DFT results

HSE06 run on wurtzite AlN (P63mc), Ru on Al's site, charge +2, spin 1/2, about Cs symmetry, nucleus: Ru with 4 N at 1.86 to 1.96 Å, part of the defect and with the most spin (remark: not checked against measurements) finished: quadrupole coupling eQVzz/h of ¹⁰¹Ru = 182 MHz, field-gradient asymmetry η = 0.03
r2SCAN+rVV10 run on non-crystalline SiO2 with free OH at an areal density of 1.4 nm⁻², etch step (*O)SiF3 + HF(g) + HF(g) → *OH + HF(g) + SiF4(g) (HF breaking the last Si-O back bond, with a second HF as the proton's relay; once the site has reacted with 2 HF), Si site with initial Si-F bond lengths of 1.56, 1.57 and 1.58 Å and Si-O of 1.59 Å, cleavage of the 1.59 Å bond, 1.45 nm² surface cell (remark: one patch of a glass that a learned potential made; one site of one small amorphous model; the surface is metastable, as it has a lower form) finished: highest occupied level of the slab (before the step, relative to vacuum) = -7.97 eV, lowest unoccupied level of the slab (before the step, relative to vacuum) = -2.32 eV, highest occupied level of the slab (after the step, with any gaseous product gone, relative to vacuum) = -7.46 eV, lowest unoccupied level of the slab (after the step, with any gaseous product gone, relative to vacuum) = -1.80 eV
r2SCAN+rVV10 run on (10-14) NiCl2 surface, reaction Ni(NH2)* + Cl* + NH3(g) → Ni(NH2)2* + HCl(g) at a top Ni atom (originally bonded to 5 Cl), periodic surface cell, 1.44 nm² in area (remark: not checked against measurements) finished: reaction energy of the ligand's uptake = 0.87 eV
HSE06 ΔSCF on r2SCAN+rVV10 geometries run on bare monoclinic HfO2(001), surface Hf atom (bonded to 6 O and H; 1.2 Å below the adsorbate-free surface's top heavy atom) beside intact adsorbed SiH4, coverage 0.95 per nm² (remark: its lab check passed, but had no case like this; the surface is metastable, as it has a lower form; at best metastable, as a reacted form is lower; a bond of the surface opens; less sure for a transition metal in a compound) finished: core-level Hf 4f7/2 binding-energy shift (relative to the substrate's own line) = 0.07 eV
DD-PBE0 on HSE06 geometries run on MgO (Fm-3m), Zn on Mg's site, charge +1, spin 1/2, about D2h symmetry, nucleus: Zn with 6 O at 2.02 to 2.13 Å, part of the defect, 2.02 Å from the atom with the most spin finished: net spin on the atom (in its Voronoi cell) = 0.106 electrons
r2SCAN-D4/SMD//B3LYP-D4 run on Si–N bond cleavage in the silicon oxynitride cluster model Si(OSiH3)(NH2)2-NHSiH3 by H2PO4⁻ in aqueous solution, 3 extra explicit H2O, [etchant] = 1 M, associative pathway (remark: this method missed its lab check; the change with temperature is unreliable; ωB97M-V's Si-N barriers are far below those from measured etch rates) finished: log10 of the Eyring rate per bond in s⁻¹ (80 °C, 1 mol/L of etchant) = 7.6, log10 of the Eyring rate per bond in s⁻¹ (160 °C, 1 mol/L of etchant) = 6.7
rev-vdW-DF2 on r2SCAN+rVV10 geometries run on amorphous-phase Sc2O3, one He atom, at one cell's bottleneck, in a ring of 4 Sc and 4 O atoms, centred 1.5 Å from the nearest atom of the undisturbed glass, closest contact He to O 2.04 Å (remark: not checked against measurements; a learned potential made the glass) finished: barrier to permeation (highest point of the easiest path through the glass, relative to the free gas) = 1.42 eV, barrier to diffusion (highest point of the easiest path through the glass, relative to the lowest site) = 0.91 eV
harmonic transition-state theory on RPBE//rev-vdW-DF2 run on the reaction SiI* → I* + Si* on Co/Si-terminated CoSi2(110) finished: log10 of the forward rate constant in s⁻¹ (200 °C) = 5.1, log10 of the forward rate constant in s⁻¹ (300 °C) = 6.4, log10 of the forward rate constant in s⁻¹ (400 °C) = 7.3, log10 of the backward rate constant in s⁻¹ (300 °C, per site at unit coverages) = 9.1